Crystal	Space group	System	Theory	Remark	Result
PtCaGe	Imm2	(100)-oriented surface, d_slab = 10.8 Å	HSE06	-	density of states N(E) averaged over approximately E_F ± 0.2 eV 0.311 states/eV per atom
Pb3MgS3Se	Cm	(010)-oriented surface, d_slab = 6.1 Å	LDA	-	ionisation energy 4.89 eV
Li2SrSnSe4	I-42m	(100) surface, 3.5 Å film	PBEsol+D3(BJ)	doubtful: it includes the strain energy of another functional's geometry	E_surf 0.64 J m-2
Zn3Hg2Se3Te2	Cm	-	r²SCAN	-	ΔE_f -0.50 eV/atom